First-principles data

YZrLi2 (Fm-3m, cubic), at the lattice parameters of YZrZn2 by TM (remark: doubtful) => ⟨v_F⟩ 2.373 10⁵ m/s
L10 AuCu (P4/mmm, tetragonal), uniaxial [001] strain of -1.6% by revTPSS (remark: doubtful) => ⟨v_F⟩ 9.509 10⁵ m/s